Computed values

Crystal  Symmetry  Method  Remark  Enthalpy of formation [eV/atom]
MnCo2Al3  P4/mmm  DFT (PBEsol)  -  -0.5
Ba3Al3CdAu4  Cm  WC  doubtful: it includes the strain energy of another functional's geometry  -0.6
intermetallic Au4AgSn  Cmmm, orthorhombic  DFT (PBEsol)  -  -0.1
calcium vanadium oxide Ca2VO3  Immm, orthorhombic  DFT (PBEsol)  -  -2.6
ordered Hf1.5Zr0.5CS  P-3m1, trigonal  r²SCAN-L  doubtful: it includes the strain energy of another functional's geometry  -1.5
lead indium nitride PbInN  P4/nmm, tetragonal  hybrid DFT (HSE06)  doubtful: it includes the strain energy of another functional's geometry  0.6
MgZn5SeTe5  P3m1, trigonal  DFT (PBEsol)  -  -0.5
intermetallic SrAu2  P6/mmm, hexagonal  vdW-DF  -  -0.9